With r2SCAN, we obtain for V₅GaSi₂ (#140) a bare Drude plasma energy of 2.41 eV, a minimum unscreened plasma energy over polarizations of 2.31 eV, a lowest plasmon excitation energy of 19.94 eV, a total solar absorptance of an opaque surface of 42 %, a luminous transmittance of a 10 nm thick film of 22 % and a width of the hyperbolic region of 0.00 eV.